DFT results

formula; space group; system; functional; average DOS within approximately ±0.4 eV of the Fermi level [states/eV per atom]; spin polarization ratio near the Fermi energy [%]; maximum site-projected spin moment [μB]
Ti4MoCu3; P4/mmm; neutral Cu vacancy (next to 6 Cu and 8 Ti), 32-atom cell; GGA-PBEsol; 1.122; 3.29; 0.564